Computed values

Formula, Symmetry, System, Functional, Calculated bandgap energy [eV]
Sn2TiGeS4Se4, "C2, No. 5", -, DFT-PBEsol, 0.91
SnSi2Ge3, "I-4m2, No. 119", -1.5% isotropic strain within the (001) plane, DFT-PBE, 0.20